Computed values

Calculations on KZr5N6 in R-3m with r2SCAN yield a shear modulus of 112 GPa and a Young's modulus of 279 GPa.